crystal; symmetry; method; remark; ω_max(Γ) [cm^-1]
tetragonal Pt₂NiCu₃; I4₁/amd, No. 141; DFT-PBEsol; without LO-TO splitting; 245